Computed values

Compound; Case; Functional; Remark; Result
polar o-phase (Pca21) ZrO2 (101) film with 16 layers of metal ions and vacuum on both sides; polar axis c, bare, faces named by its polarization as cut; one-shot HSE06 on r²SCAN+rVV10 orbitals and geometries; "not checked against measurements; the film left that phase as it relaxed, and what it became depends on the search"; "surface excess energy per unit area relative to the parent crystal, averaged over both sides 1.786 J/m2; energy difference E − Em (m: bulk monoclinic P21/c phase) 320.8 meV per cation"
t-HfO2 (101) slab in vacuum (P42/nmc, 2 cation layers); indexed on a 3.6 × 3.6 × 5.2 Å cell, with 4 × (O replaced by 2 F) on each face per 45 Å² cell; LDA on r²SCAN+rVV10 geometries; "not checked against measurements; the film left that phase as it relaxed, and what it became depends on the search; the phase may yet survive in DFT"; "area-normalized excess energy ΔE/2A (average of both faces, relative to the crystal and free HF and H2O at 0 K) -1.174 J/m2; E_rel w.r.t. bulk monoclinic P21/c, HF(g) and H2O(g) at 0 K -704.6 meV per cation; reaction energy relative to the bare film per O replaced by 2 F, consuming HF and releasing H2O (negative if favorable) -1.805 eV; absolute value of the vacuum-level discontinuity across the film 0.00 eV"
polar o-phase (Pca21) Hf0.5Zr0.5O2 (001) film with 6 layers of metal ions and vacuum on both sides; polar axis c, Hf and Zr in alternate planes, with 2 HCl taken up on each face per 26 Å² cell, faces named by its polarization as cut; LDA on r²SCAN+rVV10 geometries; "not checked against measurements; the film left that phase as it relaxed, and what it became depends on the search"; "surface excess energy per unit area relative to the parent crystal and gaseous HCl at 0 K, averaged over both sides -0.471 J/m2; energy with respect to the bulk monoclinic (P21/c) phase and isolated HCl at 0 K -85.7 meV per cation"